Simulation summary

formula & symmetry & case & theory & remark & change in the fault energy per 1% of sites (estimated for a dilute random solution) [mJ/m²] \\
\hline
cubic silver & Fm$\bar{3}$m, cubic & Mg_Ag at the ISF on the (111) plane & r²SCAN (VASP) & this method missed its lab check; no larger than its uncertainty & -0.3 \\